PBEsol run on Pb5Sb (R32, no. 155) finished: length of lattice vector a = 5.972 Å, lattice parameter c = 17.10 Å, crystallographic density Dx = 10.92 g/cm^3, mean nearest-neighbour distance = 3.438 Å, shortest interatomic distance d_min = 3.428 Å
PBEsol run on AlInMgO4 (R3m, no. 160), silicon incorporated on the aluminum sublattice (SiAl), 1/4 substitution finished: length of lattice vector a = 3.303 Å, lattice parameter c = 25.18 Å, average distance from the impurity site to the 5 nearest atoms = 1.772 Å, volume change per atom = 1.126 %
r2SCAN run on HfSiC2 (P3m1, no. 156), gallium incorporated on the silicon sublattice (GaSi) (site 1 of 2), 1/18 substitution finished: length of lattice vector a = 3.316 Å, lattice parameter c = 11.05 Å, average distance from the impurity site to the 4 nearest atoms = 2.117 Å, volume change per atom = 0.441 %
r2SCAN run on ZrTi3Nb2N6 (P4/mmm), C substituting for N (next to 6 Ti), 8.33% C finished: length of lattice vector a = 3.098 Å, lattice parameter c = 13.09 Å, average distance from the impurity site to the 6 nearest atoms = 2.159 Å, volume change per atom = 0.417 %
PBEsol run on silicon (Si) finished: length of lattice vector a = 5.432 Å, crystallographic density Dx = 2.328 g/cm^3, mean nearest-neighbour distance = 2.352 Å, shortest distance between non-H atoms = 2.352 Å; vs experiment: a = 5.43 Å (298 K), density 2.33 g/cm³ (diamond type)
r2SCAN run on AlInSc2N4 (Pmm2, no. 25), gallium incorporated on the aluminum sublattice (GaAl), 1/4 substitution finished: length of lattice vector a = 3.156 Å, length of lattice vector b = 4.507 Å, lattice parameter c = 6.259 Å, average distance from the impurity site to the 6 nearest atoms = 2.236 Å, volume change per atom = 0.605 %
PBE run on W2Hf2C3 (R-3m, no. 166), nitrogen incorporated on the carbon sublattice (NC) (next to 3 Hf and 3 W), 1/12 substitution finished: length of lattice vector a = 3.169 Å, lattice parameter c = 30.82 Å, average distance from the impurity site to the 6 nearest atoms = 2.234 Å, volume change per atom = -0.188 %
PBE run on Ca3BN3 (P4/mmm), O substituting for N (5-fold site), 1 in 12 finished: length of lattice vector a = 3.590 Å, lattice parameter c = 8.164 Å, mean dopant–nearest-neighbour distance = 1.334 Å, volume change per atom = 0.996 %
PBEsol run on ZnPtZr4, slab model of the (100) surface, film thickness ca. 11 Å, Miller indices {001} referred to the underlying tetragonal lattice finished: length of lattice vector a = 3.311 Å, length of lattice vector b = 6.522 Å, mean nearest-neighbour distance = 2.776 Å, vertical height h between the lowest and highest atoms = 8.953 Å
PBEsol run on chromium nitride (CrN) (P-6m2, no. 187) finished: length of lattice vector a = 2.649 Å, lattice parameter c = 2.569 Å, crystallographic density Dx = 7.022 g/cm^3, mean nearest-neighbour distance = 1.997 Å, shortest interatomic distance d_min = 1.997 Å; vs experiment: CrN (B1, Fm-3m): density 6.1 g/cm³ (X-ray density)
PBEsol run on manganese selenide (MnSe) (R-3m, no. 166) finished: length of lattice vector a = 3.753 Å, lattice parameter c = 9.141 Å
PBE run on ordered TiSi0.75Ge0.25 (P2/m, no. 10), -1% biaxial strain in the (001) plane, indexed on the ordered cell finished: length of lattice vector a = 4.330 Å, length of lattice vector b = 3.616 Å, lattice parameter c = 7.657 Å
r2SCAN run on 4H-silicon carbide (P6_3mc, no. 186) finished: length of lattice vector a = 3.077 Å, lattice parameter c = 10.07 Å; vs experiment: a = 3.073, c = 10.115 Å (4H)
LDA run on YAgCs2F6 (Fm-3m, no. 225) finished: length of lattice vector a = 8.972 Å
r2SCAN run on Si3C (Imm2, no. 44) finished: length of lattice vector a = 3.397 Å, length of lattice vector b = 11.55 Å, lattice parameter c = 6.060 Å
r2SCAN run on KCuH3 (I4/mcm) finished: length of lattice vector a = 5.800 Å, lattice parameter c = 6.925 Å